First-principles data

When the TiCu₄ (001) surface (Pnma) (d_slab = 19.2 Å) is calculated with PET-OMAD-S (machine-learned potential), the surface energy is 2.06 J/m².